Simulation summary

[r²SCAN] CrFeMnLaN4 (space group No. 144): net magnetization = 0.25 μB/atom
[r²SCAN] WRuCu2O6 (space group No. 148): net magnetization = 0.20 μB/atom